According to HISS, NiFe intermetallic (Pm-3m) (remark: doubtful: it includes the strain energy of another functional's geometry) has an E − E(P42/mmc) of 192.5 meV/atom.